Computed values

Within MACE-MPA-0+D3(BJ) (machine-learned potential), neutral O_{i} in GaAl3N3P in Cm (32-atom cell, chemical potentials of the pure elements) is found to have a formation energy of -1.7 eV.

Neutral V_{Ta} in ZnTa2N4 in Fd-3m (28-atom cell, chemical potentials of the pure elements) was studied in mBEEF (remark: doubtful: it includes the strain energy of another functional's geometry), where its formation energy equals 10.8 eV.

A neutral Pt-on-Zn antisite in Ti3Pt2PdZn2Al in Amm2 (27-atom cell, from the pure elements) was studied in r²SCAN+SOC (remark: doubtful: it includes the strain energy of another functional's geometry), where its formation energy equals -0.8 eV.

Neutral Al_{Pd} in Mg3Pd4Al in I4/mmm (32-atom cell, chemical potentials of the pure elements) was studied in mBEEF (remark: doubtful: it includes the strain energy of another functional's geometry), where its formation energy equals 1.5 eV.